With rev-vdW-DF2, we obtain for COOH(ads) → CO2(ads) + H(ads) on the Ru(0001) surface (remark: not checked against measurements) a surface reaction energy ΔE, each adsorbate in its own cell of -0.15 eV.

With DFT-r2SCAN, we obtain for P42/nmc tetragonal ZrO2 containing 12.5% titanium on the metal sites (film constrained in plane to the (001) net of the polar phase, biaxially strained by -2%, own lowest-energy orientation, alloy modeled by one Zr28Ti4O64 SQS) (remark: not checked against measurements; the tetragonal cell is distorted, and is tetragonal only on average) a shortest axis of the pseudocubic unit cell of 4.929 Å, an intermediate edge length of the pseudocubic cell of 5.140 Å and a maximum pseudocubic lattice parameter of 5.189 Å.

With LAK on r2SCAN geometries, we obtain for an O atom (bonded to 2 In, 1 Ga and 1 Zn; to 2 In and 1 Ga without the defect; 3.02 Å from the defect) at interstitial H (charge -1; as a hydroxyl; nearest metals Zn at 2.4 Å, Ga at 2.5 Å, In at 2.6 Å, In at 2.7 Å and Zn at 3.0 Å) in amorphous InGaZnO4 (cooled at 3 K/ps) (remark: such values missed their lab check; a learned potential made the glass; it may ionize in a larger cell; metals trap two of the electrons, and in HSE06 such forms are almost never as stable as charge +1; includes a lasting rearrangement of the glass; the sign means little, as η is near 1) a ¹⁷O QCC (C_Q) of 2.06 MHz.

Calculations on a metal with a share of the trapped electrons at an O vacancy holding one H (charge -1; with two electrons trapped on metals) in amorphous gallium zinc oxide with an atomic Ga:Zn ratio of 1:1 with HSE06 on r2SCAN geometries (remark: such values missed their lab check; a learned potential made the glass; most sites are probably less stable than at charge +1) yield a site-averaged magnitude of the ⁶⁷Zn NMR quadrupolar coupling C_Q (4 such Zn sites) of 31.0 MHz, a lower end of the range of ⁶⁷Zn C_Q magnitudes across 4 sites occupied by zinc of 20.9 MHz, an unsigned ⁶⁷Zn QCC (C_Q), max. over 4 Zn sites of 46.4 MHz, a 1σ dispersion in the magnitude of C_Q (e²qQ/h) for ⁶⁷Zn over 4 zinc sites of 12.0 MHz, an arithmetic mean of the unsigned ⁷¹Ga quadrupole couplings C_Q (eQV_zz/h) at 8 such gallium sites of 24.7 MHz and a lower end of the range of unsigned ⁷¹Ga quadrupole couplings C_Q at 8 such gallium sites of 16.7 MHz.